Computed values

ordered Cd0.5Hg0.5Se (space group P3m1, #156) by PBEsol => elastic stiffness constant C44 11.97 GPa, ν_VRH 0.374, polycrystalline longitudinal sound velocity 3.211 km/s, v_t (polycrystal) 1.438 km/s, θ_D^el 157.8 K
Ir2 Pt1 Rh1 (space group I4/mmm, #139) by WC+SOC => electronic density of states near the Fermi level (within about 0.2 eV) 1.241 states/eV per atom, avg. Fermi velocity v_F 3.994 10⁵ m/s